We ran PET-OMat-S (machine-learned potential) on hafnium silicon selenide in P4/nmm (remark: without LO-TO splitting) and found that its highest-frequency Γ mode without LO–TO splitting is 329 cm^-1.
When calcite-type indium(III) borate is calculated with DFT (r2SCAN) (remark: without LO-TO splitting), the highest-frequency Γ mode without LO–TO splitting is 1239 cm^-1.